Computed values

formula  space group  case  functional  remark  result
product complex of the gas-phase reaction Si(CH3)2(N(CH3)2)2 + HOSiH2OSiH2OH → Si(CH3)2(N(CH3)2)(OSiH2OSiH2OH) + HN(CH3)2  -  singlet; second reactant: a molecular model of a pair of neighbouring silanols; surface modeled: silica  PBE0-D3(BJ)//ωB97X-D3(BJ)  not checked against measurements  enthalpy relative to the separated reactants at 298 K -134.7 kJ mol⁻¹
α-cristobalite SiO2(101) surface with 4.9 single silanol groups per nm²  -  Hf atom (in Cl3HHfInO2; bonded to O and 3 Cl, and to O of the surface) of the adsorbed product of the step In-O-H* + HfCl4 → In-O-HfCl3* + HCl (earlier: InMe3 binds at O-H and loses Me as CH4, then H2O replaces the grafted group's Me with OH, releasing CH4 (twice)), coverage 0.61 per nm²  r2SCAN+rVV10  the product may have lower forms  bond length d(Hf-O) 1.85 Å; minimum bond distance r_min(Hf–Cl) 2.33 Å; longest Hf–Cl bond length 2.52 Å; length of the Hf-O bond to the substrate 2.27 Å; height above the topmost non-hydrogen atom of the adsorbate-free surface 1.8 Å
amorphous InGaZnO_x (In/Ga/Zn molar ratio 2/1/1)  -  O atom (of a hydroxyl; neighbours Zn at 2.00 Å (which has 5 O), In at 2.18 Å (6 O), In at 2.25 Å (6 O); H at 1.007 Å; 1.01 Å from the defect) at interstitial H (charge +1; as a hydroxyl; nearest metals Ga at 2.4 Å, In at 2.5 Å, Zn at 2.6 Å, In at 2.6 Å and Zn at 3.0 Å)  r2SCAN ΔSCF  a learned potential made the glass; without the cell's charged background, about 0.2 eV higher per unit of positive charge  ΔEB(O 1s) with respect to the pristine-film O average 1.41 eV
dissociation of adsorbed HCl into adsorbed Cl and H on Al/Ni-terminated NiAl(110)  -  -  RPBE//rev-vdW-DF2  -  reaction barrier measured from the adsorbed reactant 0.31 eV; transition-state energy referenced to the vapour-phase reactant 0.31 eV
a-Si3N4 surface bearing 4.3 NH2 groups and 4.3 NH groups per nm²  -  reaction N-H* + MoO2Cl2 → N-MoO2Cl* + HCl at a full inhibitor layer of trichloro(propyl)silane (bound by Si(nPr)Cl3 + H* → SiC3H7Cl2* + HCl; 2.6 per nm²), 1.16 nm² cell, gas at 10 Pa  transition-state theory on r2SCAN+rVV10  not checked against measurements; from a constrained structure, not a true saddle; its edge-sharing tetrahedra may be unusually reactive; one patch of a glass that a learned potential made; the products lie above the transition state; the slab has a lower form; with estimated vibrations  Arrhenius activation energy of the reaction from the adsorbed state at 400 °C 0.93 eV; log10 of the prefactor of the reaction from the adsorbed state in s⁻¹ at 400 °C 12.4; lg(k/s⁻¹) for the reaction starting from the adsorbed state, 400 °C 5.4; log10 of the reactive sticking probability at 400 °C -8.0
an isolated pair of neutral Rb and Mo atoms  -  lowest electronic state found, relative to the separate atoms  scalar-relativistic PBE0  not checked against measurements  interatomic potential energy U(r) at r = 0.3 Å 9615.6 eV; interatomic potential energy U(r) at r = 0.4 Å 4530.1 eV; interatomic potential energy U(r) at r = 0.45 Å 3277.2 eV; interatomic potential energy U(r) at r = 0.5 Å 2338.2 eV; interatomic potential energy U(r) at r = 0.6 Å 1277.4 eV; interatomic potential energy U(r) at r = 0.7 Å 763.9 eV
niobium disilicide (NbSi2)  P6222  free-standing 0.84 nm diameter [2-1-10] nanowire, 18 atoms per repeat, as Nb6Si12  r2SCAN  not checked against measurements; partly reconstructed from the ideal cut  E − E_bulk per atom at 0 K 0.869 eV atom⁻¹; excess energy normalized by the nominal surface area at 0 K 1.99 J/m2
wurtzite AlN doped with 16.7% Sc on the cation sites  -  (0001) film at +1% biaxial strain, one quasi-random Al40Sc8N48 cell, uniform polarization reversal through the layered hexagonal structure  PBEsol  not checked against measurements  switching barrier Eb 219.9 meV per formula unit; energy difference between the reversed and initial states at fixed dopant positions 0.7 meV per formula unit
aqueous ligand substitution [Sb(OH)4]⁻ + HF → [SbF(OH)3]⁻ + H2O  -  -  r2SCAN-D4/SMD//B3LYP-D4 with 12 explicit outer waters  not checked against measurements, and ωB97M-V/SMD's mean absolute error on binding constants is 1.8 log units  log Keq at 25 °C 7.6
niobium trialuminide (Al3Nb)  I4/mmm  Al vacancy defect (v_{Al}), site of multiplicity 4 and symmetry -4m2, D022 structure  r2SCAN + dilute-defect thermodynamics  this method missed its lab check on diffusion in compounds  apparent defect formation energy at 300 °C, stoichiometric composition 2.53 eV; Arrhenius formation energy at 300 °C in Al-rich material (0.2 at.% excess Al) 3.15 eV; Arrhenius formation energy at 300 °C in Nb-rich material (0.2 at.% excess Nb) 2.07 eV
monoclinic hafnium(IV) oxide  P21/c  W replacing Hf (W_{Hf}), charge -2, spin 1, about C1 symmetry, nucleus: O with 3 Hf at 2.06 to 2.13 Å, 2.8 Å from the atom with the most spin  HSE06  this charge is never the stable one  oxygen-17 hyperfine interaction tensor eigenvalue closest to zero -10.9 MHz; principal component of A(¹⁷O) with the second-largest magnitude -11.4 MHz; oxygen-17 hyperfine interaction tensor eigenvalue farthest from zero -14.9 MHz; core correction A1c to the ¹⁷O Fermi-contact hyperfine coupling 0.77 MHz
amorphous Ga2O3  -  O atom (bonded to 4 Ga; 3.24 Å from the defect) at an O vacancy (charge +2; the missing O was bonded to 3 Ga; nearest metals Ga at 2.4 Å, Ga at 2.5 Å, Ga at 2.6 Å, Ga at 3.5 Å and Ga at 3.5 Å)  r2SCAN  not checked against measurements; a learned potential made the glass; includes a lasting rearrangement of the glass; without the cell's charged background, about 0.2 eV higher per unit of positive charge; with the core hole its sign may differ  initial-state O 1s binding energy relative to the average for oxygen in the defect-free film -0.05 eV; change in the atom's initial-state O 1s binding energy on introducing the defect -0.14 eV
organosilicate glass (SiCOH) with CH3/Si = 2/3 (Si27C18O45H54 model)  -  one NH3 molecule, at one cell's bottleneck, centred 1.82 Å from the nearest atom of the undisturbed glass, closest contact H to H 2.22 Å  transition-state theory on r2SCAN+rVV10  not checked against measurements; the glass is a bond-switching model; uncertain by an order of magnitude or more; a real film may be far more permeable  log10(P in mol/m/s/Pa) for the given cell, dilute-gas regime, 25 °C -13.5; log10(P in mol/m/s/Pa) for the given cell, dilute-gas regime, 200 °C -13.7; log10(P in mol/m/s/Pa) for the given cell, dilute-gas regime, 400 °C -13.7
N on O's site in amorphous InGaZnO4 (cooled at 3 K/ps)  -  at an O site originally bonded to Ga at 1.85 Å, Zn at 1.97 Å, Zn at 2.14 Å, In at 2.21 Å  r2SCAN  a learned potential made the glass; not checked against measurements, and a related check on crystals missed; the RPA puts such levels lower in energy; one site in one model; includes a lasting rearrangement of the glass  (1+/1-) defect level below the bottom of the conduction band 0.88 eV
non-crystalline In-Zn oxide of metal composition In:Zn = 5:1  -  O atom (bonded to 4 In; 3.98 Å from the defect) at an O vacancy (charge +2; the missing O was bonded to 1 In and 2 Zn; nearest metals In at 2.4 Å, Zn at 2.4 Å, Zn at 2.7 Å, In at 3.6 Å and In at 3.7 Å)  LAK on r2SCAN geometries  such values missed their lab check; a learned potential made the glass  electric quadrupole coupling constant C_Q of the O-17 nucleus -2.02 MHz
A-type lanthanum sesquioxide  -  H interstitial defect complexed with a H interstitial defect (H_{i}–H_{i}), charge +2, on the O site with 4 La at 2.37 to 2.45 Å, atom: O with 1 H at 0.99 Å, 6 La at 2.64 to 3.05 Å and 1 O at 2.68 Å, 1.0 Å from the defect  PBEsol ΔSCF on r2SCAN geometries  such values missed their lab check  O 1s BE shift referenced to the same crystallographic site in the pristine host 2.36 eV; O 1s core-level binding energy shift relative to the average over O sites in the perfect crystal 2.11 eV